Calculated properties

When CrFe12Ge3 (Pm-3m) is calculated with r2SCAN meta-GGA, the bare Drude plasma energy is 4.25 eV, the lowest volume plasmon energy Ep is 16.92 eV, the plasmonic FOM (−Re ε/Im ε) at 633 nm is 0.32, the total solar absorptance of an opaque surface is 38 %, the T_lum (film thickness 10 nm) is 19 % and the interband ε2 averaged over 800–2500 nm is 34.

When TiVAl6 (P4/mmm) is calculated with r2SCAN meta-GGA, the bare Drude plasma energy is 2.59 eV, the minimum unscreened ħω_p over polarizations is 2.21 eV, the lowest volume plasmon energy Ep is 16.95 eV, the total solar absorptance of an opaque surface is 47 %, the T_lum (film thickness 10 nm) is 14 % and the hyperbolic bandwidth is 0.00 eV.